Computed values

[GGA-PBE] Tl2Cu2Cl3Br3 [Cm] (remark: doubtful: it includes the strain energy of another functional's geometry): ΔH_f = -0.62 eV/atom
[PBE+U] SnMn4SiO8 [I-4m2]: ΔH_f = -2.24 eV/atom
[GGA-PBEsol] ordered HfSi0.75Ge0.25 [P2/m] (remark: doubtful: it includes the strain energy of another functional's geometry): ΔH_f = -0.52 eV/atom
[GGA-PBEsol] In2Zr3La3C2 [P-4m2]: ΔH_f = -0.33 eV/atom
[SevenNet-0 (machine-learned potential)] Sn4C3Ge [P3m1] (remark: doubtful: it includes the strain energy of another functional's geometry): ΔH_f = 0.74 eV/atom
[vdW-DF-cx] SnZrPb2O6 [I4mm]: ΔH_f = -2.19 eV/atom
[rSCAN] TaMoSe4 [P-3m1] (remark: doubtful: it includes the strain energy of another functional's geometry): ΔH_f = -0.82 eV/atom
[MACE-MPA-0 (machine-learned potential)] LiInSnO4 [Pmc21]: ΔH_f = -1.72 eV/atom
[GGA-PBE] TiMoS4 [P-6m2] (remark: doubtful: it includes the strain energy of another functional's geometry): ΔH_f = -1.00 eV/atom
[DFT-LDA] CrWTaC [P3m1]: ΔH_f = 0.05 eV/atom
[DFT-LDA] MgGeO2 [P4/nmm]: ΔH_f = -1.79 eV/atom
[PET-OMat-S (machine-learned potential)] Co2Mo [P63/mmc]: ΔH_f = 0.02 eV/atom
[GGA-PBE] La5Si3 [P63/mcm] (remark: doubtful: it includes the strain energy of another functional's geometry): ΔH_f = -0.53 eV/atom
[rev-vdW-DF2] FePTe3 [R-3]: ΔH_f = -0.04 eV/atom
[GGA-PBEsol] SnCdSc2O6 [P-6m2]: ΔH_f = -2.29 eV/atom
[GGA-PBE] Zn2Mn2Ca3P4 [C2/m]: ΔH_f = -0.61 eV/atom
[GGA-PBEsol] TaScSr2O6 [P4/mmm]: ΔH_f = -3.21 eV/atom
[r2SCAN+D3(BJ)] BiAuH4 [Cmmm]: ΔH_f = 0.48 eV/atom
[GGA-PBE] HfGe2SiO8 [Immm]: ΔH_f = -2.19 eV/atom
[GGA-PBE] ReV3S4Se4 [P-6m2] (remark: doubtful: it includes the strain energy of another functional's geometry): ΔH_f = -0.67 eV/atom
[PBE+U] Ga3CoMgO7 [Cmme]: ΔH_f = -1.80 eV/atom
[GGA-PBE] Al4PAs3 [Cc]: ΔH_f = -0.52 eV/atom
[PET-OMAD-S (machine-learned potential)] ZrMo5N6 [C2/m]: ΔH_f = -0.76 eV/atom
[PET-OMat-S (machine-learned potential)] ZrAs [P63/mmc], started as wurtzite: ΔH_f = -0.84 eV/atom
[GGA-PBEsol] In2PdNi [C2/m]: ΔH_f = -0.34 eV/atom
[AM05] MnHfSr2O6 [I4/m] (remark: doubtful: it includes the strain energy of another functional's geometry): ΔH_f = -2.95 eV/atom
[GGA-PBE] orthorhombic perovskite barium titanate: ΔH_f = -3.07 eV/atom [measured: BaTiO3 (P4mm): formation enthalpy = -1659.8 kJ/mol (298 K)]
[PW91] BaHfGeCl [R3m] (remark: doubtful: it includes the strain energy of another functional's geometry): ΔH_f = -0.81 eV/atom
[GGA-PBE] ordered CdSe0.75Te0.25 [Cm] (remark: doubtful: it includes the strain energy of another functional's geometry): ΔH_f = -0.55 eV/atom
[r2SCAN meta-GGA] Pd2MgNiO4 [C2/m] (remark: doubtful: it includes the strain energy of another functional's geometry): ΔH_f = -1.28 eV/atom
[PET-OMat-S (machine-learned potential)] LiAg2 [P6/mmm]: ΔH_f = -0.10 eV/atom
[AM05] WTi3Si2Ge2 [Pm] (remark: doubtful: it includes the strain energy of another functional's geometry): ΔH_f = -0.42 eV/atom